Simulation summary

Task: estimate the r²SCAN+rVV10 result for zinc hydroxide fluoride (Pmn2_1, #31).
Answer: computed min. direct gap 3.47 eV